DFT results

rhombohedral SrLaPSe [R3m], -0.8% biaxial strain in the (0001) plane; PET-MAD-S 1.6 (machine-learned potential); cell volume per atom 29.2 Å³/atom
Zr6Cr3IrPt2 [Cmmm]; r²SCAN; cell volume per atom 17.8 Å³/atom
tetragonal Pb₃SnS₄ [P4/mmm]; PBEsol; cell volume per atom 25.2 Å³/atom
BaMgCu2Al2 [P-3m1]; r²SCAN+SOC; cell volume per atom 21.6 Å³/atom
tetragonal Li₂InGaSe₄ [I4̄]; SCAN+rVV10; cell volume per atom 24.3 Å³/atom
cubic ZnNi₂Ga [Fm3̄m]; MACE-MPA-0 (machine-learned potential); cell volume per atom 12.2 Å³/atom
orthorhombic Pb₂SnSe₃ [Imm2]; PBEsol; cell volume per atom 27.7 Å³/atom
rhombohedral F [R3̄m], at 4 GPa; SevenNet-l3i5+D3(BJ) (machine-learned potential); cell volume per atom 9.9 Å³/atom
Ta3W2Co [P4/mmm]; PBEsol; cell volume per atom 15.7 Å³/atom
trigonal Ge₃Ga₃Sb₃Se₂S [P31m]; HSE06+D3(BJ); cell volume per atom 25.4 Å³/atom
SrIr2Si2 [I4/mmm]; HSE03; cell volume per atom 17.7 Å³/atom
tetragonal SnGeS₄ [I4̄]; LDA (remark: doubtful: it relaxed to a cell whose proportions differ from the given one's by over 8%); cell volume per atom 23.6 Å³/atom